DFT results

BaAg2SnTe3S in P1 by r2SCAN+rVV10 -> C11 46.9 GPa, C12 21.8 GPa, C13 24.6 GPa, C22 51.3 GPa, C23 21.0 GPa, C33 50.6 GPa
MgTi4O8 in P1 by r2SCAN+U -> electron occupation of the 3d subshell per titanium atom 2.0, occupied Ti 3d band center relative to the valence band maximum -4.81 eV, electron occupation of the 2p subshell per oxygen atom 5.0, occupied O 2p band center relative to the valence band maximum -5.14 eV